First-principles data

Nb2Ta2V (P-1) was studied in DFT-HSE06, where its computed bandgap equals 0.0 eV.
Within DFT-PBEsol, CdHg2Mg3S6 (C2/m) is found to have an average electronic part of the relative permittivity of 6.028 and a directionally averaged long-wavelength refractive index of 2.455.